Calculated properties

Calculations on PaMn4HgS8 (R3m) with r2SCAN yield a volume per atom of 21 Å³/atom.